Computed values

Q: What does HSE03 give for WNi4Al [F-43m] (keeping the WMn4Al lattice) (remark: doubtful)?
A: The magnetization M is 0.89 μB per atom.

Task: estimate the TM result for Be5Fe [F-43m] (+1.5% uniaxial strain along [001]).
Answer: magnetization M 0.26 μB per atom

Q: What does DFT-PBEsol give for MnCuPt6 [I4/mmm]?
A: The magnetization M is 0.00 μB per atom.

Q: What does DFT-PBEsol give for TiIrO3 [R-3m]?
A: The magnetization M is 0.15 μB per atom.

Q: What does DFT-r2SCAN give for HoSeH [P-6m2] (remark: not the ground state)?
A: The magnetization M is 1.32 μB per atom.

Task: estimate the MS1 result for L21 TiFe2Ga ((001) plane strained biaxially by +1.5%).
Answer: magnetization M 0.24 μB per atom

Q: What does PBEsol+SOC give for URhIn [P-62m] ((0001) plane strained biaxially by +0.5%)?
A: The magnetization M is 0.49 μB per atom.

Task: estimate the DFT-r2SCAN result for Ta7Co [Im-3m] (on the lattice of V7Co).
Answer: magnetization M 0.03 μB per atom

Task: estimate the DFT-r2SCAN result for CaCo3CuB [P6/mmm].
Answer: magnetization M 0.46 μB per atom

Task: estimate the MS1 result for CoNi5Cu4 [P4/mmm] (-2.4% uniaxial strain along [100]).
Answer: magnetization M 0.50 μB per atom

Q: What does DFT-r2SCAN give for DyAuPd4 [F-43m]?
A: The magnetization M is 0.83 μB per atom.

Task: estimate the r2SCAN0 result for CuCoP2O7 [C2] (at 16 GPa) (remark: doubtful).
Answer: magnetization M 0.36 μB per atom

Q: What does DFT-PBEsol give for Fe2PtPd3Rh2 [Pmmm]?
A: The magnetization M is 1.08 μB per atom.

Task: estimate the AM05 result for SrIrFe [Imma].
Answer: magnetization M 0.90 μB per atom

Task: estimate the rev-vdW-DF2 result for TiMoS2Te2 [P-6m2] (on the lattice of ZrMoS2Te2).
Answer: magnetization M 0.04 μB per atom

Task: estimate the DFT-r2SCAN result for MnFe3PtNi3 [Cm] (remark: not the ground state).
Answer: magnetization M 1.91 μB per atom

Task: estimate the DFT-PBEsol result for Fe3Co2PdNi6 [Pm].
Answer: magnetization M 1.25 μB per atom

Q: What does MS1 give for MoRuIrO6 [P3m1] ((0001) plane strained biaxially by -2.4%)?
A: The magnetization M is 0.22 μB per atom.

Task: estimate the vdW-DF-cx result for Ni8N [Fm-3m] (spin-polarized, FM).
Answer: magnetization M 0.26 μB per atom

Task: estimate the DFT-PBEsol result for BaAg2IrF8 [P2/m].
Answer: magnetization M 0.08 μB per atom

Task: estimate the DFT-HSE06 result for CoPtAl2 [P21] (uniaxial strain ∥ [100]: +1.5%).
Answer: magnetization M 0.29 μB per atom

Q: What does DFT-r2SCAN give for Cr2Co3Sn2 [R3m] ((0001) plane strained biaxially by -1%) (remark: doubtful)?
A: The magnetization M is 0.77 μB per atom.

Q: What does LDA (VWN) give for SrCaFeSnO6 [F-43m]?
A: The magnetization M is 0.33 μB per atom.

Q: What does DFT-r2SCAN give for AgFeBr2I2 [C2]?
A: The magnetization M is 0.00 μB per atom.